Computed values

MoSi₂ (I4/mmm), Mo_Si antisite paired with an Si interstitial, most stable configuration found / RPBE + dilute-defect thermodynamics (remark: not checked against measurements; may not be converged with the cell's size) / Arrhenius formation energy at 300 °C at exact stoichiometry 8.25 eV / effective defect formation energy E_f,eff from the local Arrhenius slope of concentration at 300 °C, off-stoichiometric with 0.2 at.% excess Mo 5.01 eV / effective defect formation energy E_f,eff from the local Arrhenius slope of concentration at 300 °C, off-stoichiometric with 0.2 at.% excess Si 10.36 eV